{"formula": "BaCr2K2O8", "sg": "R-3m", "case": "electrons as charge carriers", "xc": "HSE06 with spin–orbit coupling", "thermoelectric power at 600 K and a carrier density of 1e+18 cm⁻³ [μV K⁻¹]": -792, "thermoelectric power at 600 K and a carrier density of 1e+19 cm⁻³ [μV K⁻¹]": -594, "thermoelectric power at 600 K and a carrier density of 1e+20 cm⁻³ [μV K⁻¹]": -396, "thermoelectric power at 600 K and a carrier density of 1e+21 cm⁻³ [μV K⁻¹]": -198}
{"formula": "Ni2GaSe2S", "sg": "Cc", "xc": "r2SCAN meta-GGA", "Ni root mean square displacement (1D RMSD) at 298 K [Å]": 0.109, "Ga root mean square displacement (1D RMSD) at 298 K [Å]": 0.101, "Se root mean square displacement (1D RMSD) at 298 K [Å]": 0.095, "S root mean square displacement (1D RMSD) at 298 K [Å]": 0.100}
{"formula": "CaP2SrZn", "sg": "Cmc21", "xc": "r2SCAN meta-GGA", "stiffness coefficient c44 [GPa]": 33.5, "stiffness coefficient c55 [GPa]": 44.3, "stiffness coefficient c66 [GPa]": 49.5}
{"formula": "HgS3Zn2", "sg": "Fdd2", "xc": "r²SCAN with spin–orbit coupling", "ratio of electrical conductivity to relaxation time at 900 K without doping [×10¹⁸ per Ω m s]": 0.00087}
{"formula": "CaO12Sn4Sr3", "sg": "Pm", "xc": "r2SCAN meta-GGA", "remark": "signs depend on the cell's orientation", "electro-optic tensor element r62 [pm/V]": 0.25, "electro-optic tensor element r11 [pm/V]": -0.23, "electro-optic tensor element r42 [pm/V]": 0.23, "electro-optic tensor element r21 [pm/V]": 0.15, "electro-optic tensor element r51 [pm/V]": 0.15, "electro-optic tensor element r13 [pm/V]": 0.14}
{"formula": "Bi4S2Se", "sg": "R-3m", "xc": "r²SCAN+rVV10", "nearest-neighbour Bi–S distance [Å]": 2.78, "Bi–Bi nearest-neighbor distance [Å]": 3.00, "nearest-neighbour Bi–Se distance [Å]": 3.07}
{"formula": "O1-NiO2", "sg": "P-3m1", "xc": "r²SCAN+U+rVV10", "phonon cutoff frequency [cm⁻¹]": 704, "highest zone-centre LO frequency [cm⁻¹]": 698, "phonon band centre [cm⁻¹]": 481, "ΘD from the first moment of the phonon DOS [K]": 923, "maximum phonon gap [cm⁻¹]": 0, "energy of zero-point lattice vibrations [meV atom⁻¹]": 89.5}
{"formula": "InRhRuSc", "sg": "Pmmm", "xc": "r2SCAN meta-GGA", "energy below which phonons contribute half of the electrical resistivity at 77 K [meV]": 14}
{"formula": "HfN2Sr", "sg": "P4/nmm", "xc": "r2SCAN meta-GGA", "remark": "without LO-TO splitting", "highest-frequency Γ mode without LO–TO splitting [cm⁻¹]": 744}
{"formula": "I3RhTe6", "sg": "R-3c", "case": "for T = 300 K", "xc": "r²SCAN+rVV10", "a-axis phonon thermal conductivity κph [W m-1 K-1]": 0.48, "lattice thermal conductivity κl in the b direction [W m-1 K-1]": 0.48, "κL along c [W m-1 K-1]": 1.8}
{"formula": "α-sodium ferrite", "xc": "r²SCAN+U", "constant-volume specific heat (Cv, 298 K) [J/(g K)]": 0.724}
{"formula": "CuMoO6Te", "sg": "P-421m", "xc": "r²SCAN+rVV10", "remark": "has imaginary modes; without LO-TO splitting", "highest-frequency Γ mode without LO–TO splitting [cm⁻¹]": 968}